{"formula": "AlH(CH3)2* → AlH(CH3)* + CH3* on the (110) face of RhAl, Al/Rh-terminated, with 3.0 PF3 nm⁻² preadsorbed", "case": "surface cell area 1.01 nm²", "xc": "harmonic transition-state theory on rev-vdW-DF2", "remark": "this method missed its lab check on clean surfaces' barriers; a bond is so stretched that an adsorbate may be little more than its pieces; the layer rearranges into a higher form than its reference, and a lower one may exist", "log10 of the reverse reaction rate per site in s⁻¹ at unit coverages and 300 °C": 5.9}
{"formula": "ordered Mg0.5Zn0.5Se", "sg": "P-4m2", "case": "Ge-on-Zn substitution (Ge_Zn), ordered compound, μi set to the pure elements", "xc": "rev-vdW-DF2 with HSE06 band edges", "remark": "not checked against measurements", "defect formation enthalpy with the Fermi energy at midgap [eV]": 1.79, "defect charge state q (EF at midgap) [e]": 0.00}